Simulation summary

Within BEEF-vdW, Sn substituting for In (Sn_In) in In2Mg5Sr in Immm, no. 71 (1 in 6) is found to have an average DOS within approximately ±0.4 eV of the Fermi level of 0.393 states/eV per atom. Within SCAN+rVV10, a neutral Sn vacancy in Pd9Sn2Bi in P4/mmm (24-atom cell) is found to have an average DOS within approximately ±0.4 eV of the Fermi level of 0.594 states/eV per atom. Within r2SCAN+D3(BJ), the neutral O interstitial (O_i) in CuIr4La2Si3 in P-4m2, no. 115 (30-atom cell) is found to have an average DOS within approximately ±0.4 eV of the Fermi level of 0.427 states/eV per atom. A neutral Pt antisite on the Si site (Pt_Si) (5-fold site) in Pt4La2GeSi3 in P-4m2, no. 115 (30-atom cell) was studied in hybrid DFT (HSE06), where its average DOS within approximately ±0.4 eV of the Fermi level equals 0.366 states/eV per atom. Within r2SCAN+D3(BJ), a neutral vacancy on the O sublattice (V_O) (site 1 of 5) in Zr2O in P312, no. 149 (36-atom cell) is found to have an average DOS within approximately ±0.4 eV of the Fermi level of 0.397 states/eV per atom. Within DFT (PBEsol), Mn6Co6WGe5 in Cm (close pair) is found to have an average DOS within approximately ±0.4 eV of the Fermi level of 0.888 states/eV per atom, a spin polarisation in the vicinity of the Fermi level of -8.50 %, a net μ_spin per cell of 25.97 μB, a max. atomic spin moment ms of 2.661 μB and a pair interaction energy (negative = attractive) of -0.521 eV. Within HSEsol, Ga substituting for Sn (Ga_Sn) in SnV3Ta2 in P6_3/mmc, no. 194 (16.7% Ga) is found to have an average DOS within approximately ±0.4 eV of the Fermi level of 0.833 states/eV per atom. Within BEEF-vdW, Pd substituting for Pt (site 2 of 3) in Pt5Cu3 in R-3m (20% Pd) is found to have an average DOS within approximately ±0.4 eV of the Fermi level of 0.767 states/eV per atom. NiTa3 in Pm-3n, no. 223 was studied in optPBE-vdW, where its average DOS within approximately ±0.4 eV of the Fermi level equals 1.048 states/eV per atom. A neutral vacancy on the Pd sublattice (V_Pd) (next to 8 Mg and 2 Pd) in Pd3Mg9Sr in P-1, no. 2 (26-atom cell) was studied in DFT (PBEsol), where its average DOS within approximately ±0.4 eV of the Fermi level equals 0.481 states/eV per atom. Within DFT (r2SCAN), a neutral Nb antisite on the Co site (Nb_Co) (site 1 of 4) in AlCo8Nb3 in P3m1, no. 156 (36-atom cell) is found to have an average DOS within approximately ±0.4 eV of the Fermi level of 1.024 states/eV per atom, a spin polarisation in the vicinity of the Fermi level of -30.38 %, a net μ_spin per cell of 36.72 μB and a max. atomic spin moment ms of 1.753 μB. Within optPBE-vdW, a neutral Ga antisite on the Al site (Ga_Al) in AlGaCu2Pd2Zr2 in P-4m2, no. 115 (32-atom cell) is found to have an average DOS within approximately ±0.4 eV of the Fermi level of 0.416 states/eV per atom.